DFT results

We ran HSE06 on a (100) slab of H2MnOCl2 (space group Pnma) (13.3 Å film) and found that its ionization potential is 6.89 eV.